DFT results

- zinc-blende Ge0.5Si0.5, K_Ge center: DFT-HSE06 (remark: a further charge may be stable) max. stable charge state q 0.00 e
- amorphous SiO2 with 4.1 OH per nm², reaction Ru(PhEt)(Et-chd) → Ru(PhEt)* + Et-chd (with further changes of bonds; Ru(PhEt)(Et-chd) = (1-ethyl-1,4-cyclohexadiene)(ethylbenzene)ruthenium), 1.45 nm² cell: HSE06-D3(BJ)//r2SCAN+rVV10 (remark: r2SCAN+rVV10 missed its lab check on barriers; a higher saddle may lie on the way; a lower path may exist; one patch of a glass that a learned potential made; other bonds change too; the adsorbed and transition states count from slightly different forms of the surface; the products lie above the transition state; the slab has a lower form) activation barrier from the adsorbed state 1.71 eV
- zinc-blende InP (F-43m), B on P's site: DFT-HSE06 luminescence band width at 300 K for capture of an electron by the defect with charge -1 0.26 eV
- a-InGaZnO (In:Ga:Zn = 1:3:2), defect-free: HSE06 ΔSCF on r2SCAN geometries (remark: such values missed their lab check; a learned potential made the glass) change in the mean binding-energy difference O 1s less Ga 2p (relative to crystalline β-Ga2O3, mean over 6 quenched samples) -0.20 eV, change in the mean binding-energy difference O 1s less Ga 2p (relative to crystalline β-Ga2O3, lowest of 6 quenched samples) -0.29 eV, change in the mean binding-energy difference O 1s less Ga 2p (relative to crystalline β-Ga2O3, highest of 6 quenched samples) -0.07 eV, run-to-run scatter (1σ, 6 melt-quench runs) of the change in average ΔE_B(O 1s − Ga 2p) 0.08 eV, change in the mean binding-energy difference O 1s less In 3d (relative to crystalline In2O3, mean over 6 quenched samples) 0.21 eV, change in the mean binding-energy difference O 1s less In 3d (relative to crystalline In2O3, lowest of 6 quenched samples) 0.04 eV
- Nb3Ni2Si (Fd-3m), r2SCAN structure: r2SCAN + SOC + Boltzmann transport with a constant relaxation time (remark: the same calculation in r2SCAN missed its lab check on Hall coefficients for a constant mean free path; may not be converged) weak-field ordinary Hall coefficient at 295 K -1.62 ×10⁻¹⁰ m³/C
- cubic nickel disilicide (NiSi2) (Fm-3m, no. 225), Ni_Si center: DFT-r2SCAN relaxation volume in a 96-site supercell -8.0 Å^3, Bader charge of the Ni antisite atom -0.08 e
- *Mo(CH3)I3 + *H → *MoI3 + *CH4 on Mo(110): r2SCAN+rVV10//rev-vdW-DF2 (remark: the same calculation in rev-vdW-DF2 missed its lab check; the path may rise further; only an estimate, as no saddle converged) activation energy relative to the separately adsorbed reactants 1.10 eV
- TaN (P-62m), interstitial H, most stable site, H next to 4 Ta and 6 N: DFT-r2SCAN (remark: rough, from a coarse k-mesh) relaxation volume ΔV_rel 1.7 Å^3
- half-Heusler MgPtSb (F-43m, no. 216): DFT-HSE06 (remark: not checked against measurements) Sharvin conductance per unit area through the (001) plane 0.655 ×10¹⁵ S/m², Sharvin conductance per unit area through the (110) plane 0.638 ×10¹⁵ S/m², Sharvin conductance per unit area through the (111) plane 0.670 ×10¹⁵ S/m², average Sharvin conductance per unit area over all plane orientations 0.655 ×10¹⁵ S/m²
- gas-phase dissociation SnMe3(SiCl3)⁻ → SnMe2(SiCl3) + CH3⁻: ωB97M-V//ωB97X-D3(BJ) (remark: not checked against measurements) energy change on dissociation at 0 K 3.41 eV
- SiF3(a) → SiF2(a) + F(a) step on the C49-TiSi2(021) slab terminated by Si (bulk cell with a < c < b): r2SCAN+rVV10//rev-vdW-DF2 (remark: the same calculation in rev-vdW-DF2 missed its lab check) activation energy from the adsorbed reactant 0.88 eV
- H atom transfer from adsorbed C2H5 to the Al-terminated Al3Ta(110) surface, leaving C2H4*: rev-vdW-DF2 (remark: this method missed its lab check) activation energy from the adsorbed reactant 1.28 eV
- a-InZnO (In:Zn = 1:2), O atom (bonded to 2 In and 1 Zn at 1.94 to 2.10 Å), melt-quench model no. 2, without defects: DFT-r2SCAN (remark: such values missed their lab check; a learned potential made the glass) ¹⁷O quadrupole coupling C_Q (eQV_zz/h) -3.78 MHz, quadrupolar asymmetry parameter η_Q 0.74
- iPr-amd adsorbed on Cu(111), iPr-amd: N,N'-diisopropylacetamidinate: rev-vdW-DF2 d_min(N–Cu), adsorbate N to surface Cu 1.97 Å, longest carbon-carbon bond length in the adsorbate 1.53 Å, longest carbon-nitrogen bond length in the adsorbate 1.48 Å
- isolated slab with 6 metal-atom layers built from bulk P42/nmc ZrO2 in the (101) orientation, indexed on a 3.6 × 3.6 × 5.2 Å cell, 1×2 cell, bare, doped with 2 Y for Zr and 1 O vacancy per 91 Å² cell, dopants in the middle layers: r2SCAN+rVV10 (remark: not checked against measurements) mean effective coordination number (ECoN) of Y 7.8, avg. bond length (Y) 2.327 Å, mean Y Bader charge 2.26 e, distance between the two closest Y atoms 7.23 Å, smallest separation between yttrium and a vacant oxygen site 4.07 Å, mean Δ(bond vector) far from dopants 0.12 Å
- isolated neutral F–Si atom pair, lowest electronic state found, unrestricted calculation: scalar-relativistic r2SCAN N_α − N_β at R = 1.4 Å 1
- gaseous IrH(Me-amd)Cl(CO), Me-amd: N,N'-dimethylacetamidinate: ωB97X-D3(BJ) permanent electric dipole moment (μ) 6.94 D
- one Cl atom replacing one O atom in amorphous In-Ga-Zn oxide (In:Ga:Zn atomic ratio 2:3:1), relative to half a molecule each of Cl2 and O2, electron chemical potential at the CBM, O site with original nearest neighbours Ga at 1.94, 2.06 Å and In at 2.23, 2.37 Å: HISS (remark: a learned potential made the glass; not checked against measurements; one site in one model; includes a lasting rearrangement of the glass) formation energy at charge -1 2.13 eV
- SiO adsorbed on Al-terminated RuAl(100): detailed balance with unit sticking on rev-vdW-DF2 (remark: this method missed its lab check on binding energies) log10(k_des/s⁻¹) at 200 °C -9.4, log10(k_des/s⁻¹) at 300 °C -4.9, log10(k_des/s⁻¹) at 400 °C -1.7
- surface-bound atomic nitrogen on platinum (111), 2.1 N atoms per nm², energetically preferred site: rev-vdW-DF2 vertical position of N above the clean surface's outermost atoms 1.10 Å, shortest N–Pt distance 1.95 Å, Bader charge on N -0.55 e
- (2×1)-reconstructed Si(100) surface with one H per dimer atom, of which 0.8 per nm² are then replaced with F, recoil ejection of F from the surface, F knocked outward at 0° to the surface normal, no atom higher, 1 F-Si bond to the substrate, 1.18 nm² supercell at 0 K: DFT-r2SCAN (remark: Bader's method divides the host's own bonds unreliably) average Bader charge on the bonded Si neighbours prior to recoil 0.77 e
- a-Si3N4 slab terminated by NH2 (4.3 nm⁻²) and NH (4.3 nm⁻²), full inhibitor layer of hexafluoroacetylacetone (enol) (bound by Hhfac + NH2* → C5HO2F6* + NH3), 1.7 molecules per nm² in a 1.16 nm² surface cell: r2SCAN+rVV10 (remark: this method missed its lab check on layers' densities and losses; one patch of a glass that a learned potential made; the slab has a lower form) average reaction energy per molecule -0.69 eV, ΔE_r of re-attaching the weakest-held molecule -0.72 eV
- a-Si2N2O, one Ar atom, site of lowest insertion energy in one supercell, nearest atom of the unperturbed glass 2.42 Å from its center, tightest contact Ar–O 2.61 Å: r2SCAN+rVV10 (remark: not checked against measurements; a learned potential made the glass) insertion energy (from the gas phase, negative when bound) 0.84 eV, ZPE correction to the solution energy 0.03 eV
- polar orthorhombic (Pca21) ZrO2 with Ge on 6.25% of the cation sites, with the dopants filling adjacent cation planes in turn, normal to the polar phase's b axis, stress-free, Zr30Ge2O64 cell: r2SCAN+rVV10 effective coordination number around Ge 4.8, average bond length l_av of Ge 1.868 Å, effective coordination number around Zr 6.5, average bond length l_av of Zr 2.135 Å, effective coordination number around O 3.1, average bond length l_av of O 2.110 Å